Calculated properties

Compound, Symmetry, Case, Functional, Remark, Result
half-Heusler LuPtBi, F-43m, -, r2SCAN meta-GGA, -, density of states within about 0.2 eV of the Fermi energy 0.062 states/eV per atom
α-MoSi2, I4/mmm, +1.2% uniaxial strain along [001], DFT (PBEsol), -, density of states within about 0.2 eV of the Fermi energy 0.096 states/eV per atom
C15 HfNi2, Fd-3m, -, vdW-DF-cx, -, density of states within about 0.2 eV of the Fermi energy 0.645 states/eV per atom
B2 AuCd, Pm-3m, -, DFT (PBEsol), -, density of states within about 0.2 eV of the Fermi energy 0.242 states/eV per atom; average band velocity magnitude at EF 15.22 10⁵ m/s
rock-salt VO, Fm-3m, -, DFT (PBEsol), -, density of states within about 0.2 eV of the Fermi energy 1.145 states/eV per atom; average band velocity magnitude at EF 4.472 10⁵ m/s
Ti2SiGe, Pmma, -, DFT (PBEsol), -, density of states within about 0.2 eV of the Fermi energy 0.562 states/eV per atom
CSi3, P3m1, -, DFT (PBEsol), -, density of states within about 0.2 eV of the Fermi energy 0.250 states/eV per atom; average band velocity magnitude at EF 5.639 10⁵ m/s
ZrAgTeSe, R3m, at 8 GPa, DFT (PBEsol), -, density of states within about 0.2 eV of the Fermi energy 0.568 states/eV per atom; average band velocity magnitude at EF 4.481 10⁵ m/s
TiVO4, I-4m2, -, DFT (PBE), -, density of states within about 0.2 eV of the Fermi energy 0.546 states/eV per atom; degree of spin polarisation around EF 95.31 %; highest spin moment of any atom 0.793 Bohr magnetons
V4CN3, P3m1, at 4.5 GPa, DFT (PBE), -, density of states within about 0.2 eV of the Fermi energy 0.716 states/eV per atom
BaNbMnAs2, I-4m2, -, optB88-vdW, -, density of states within about 0.2 eV of the Fermi energy 0.493 states/eV per atom; degree of spin polarisation around EF -27.02 %; highest spin moment of any atom 2.629 Bohr magnetons
TaWC2, C2/m, -2.25% isotropic strain within the (001) plane, WC, -, density of states within about 0.2 eV of the Fermi energy 0.357 states/eV per atom
Te (tellurium), C2/m, -, PBE+D3(BJ), doubtful: it relaxed to a cell whose proportions differ from the given one's by over 8%, density of states within about 0.2 eV of the Fermi energy 0.481 states/eV per atom; average band velocity magnitude at EF 8.325 10⁵ m/s
RuSi2, Fm-3m, -, DFT (PBEsol), -, density of states within about 0.2 eV of the Fermi energy 0.734 states/eV per atom; average band velocity magnitude at EF 5.720 10⁵ m/s
CrZn3As2Cl2, Cmm2, -, DFT (PBEsol), -, density of states within about 0.2 eV of the Fermi energy 0.245 states/eV per atom; degree of spin polarisation around EF 84.48 %; highest spin moment of any atom 3.307 Bohr magnetons
CoFeB, Ima2, +1.6% isotropic strain within the (001) plane, DFT (PBE), -, density of states within about 0.2 eV of the Fermi energy 0.693 states/eV per atom; degree of spin polarisation around EF -22.85 %; highest spin moment of any atom 2.033 Bohr magnetons
ZrWMo, Imma, "+1% biaxial strain in the (001) plane, other dimensions held", LDA (VWN), -, density of states within about 0.2 eV of the Fermi energy 0.515 states/eV per atom
LiAu2, P-3m1, +1.2% biaxial strain in the (0001) plane, DFT (PBE), -, density of states within about 0.2 eV of the Fermi energy 0.255 states/eV per atom; average band velocity magnitude at EF 11.87 10⁵ m/s
CuGaTe2, I41/amd, -, r2SCAN meta-GGA, -, density of states within about 0.2 eV of the Fermi energy 0.516 states/eV per atom; E − E(I-42d) 256.5 meV per atom
Au2PbSnO4, P-3m1, under 10 GPa pressure, r2SCAN meta-GGA, -, density of states within about 0.2 eV of the Fermi energy 0.314 states/eV per atom
TaNbS2F4, P4/mmm, -, DFT (PBEsol), -, density of states within about 0.2 eV of the Fermi energy 0.434 states/eV per atom
ZrV2IrSi4, Pm, on the lattice of ZrTa2IrSi4, DFT (PBE), -, density of states within about 0.2 eV of the Fermi energy 0.685 states/eV per atom
Sb2AlP3, P-6m2, at the lattice parameters of Sb2GaP3, DFT-LDA, -, density of states within about 0.2 eV of the Fermi energy 0.321 states/eV per atom
TiAlO3, R3c, -, DFT-LDA, -, density of states within about 0.2 eV of the Fermi energy 0.509 states/eV per atom; degree of spin polarisation around EF 95.53 %; highest spin moment of any atom 0.856 Bohr magnetons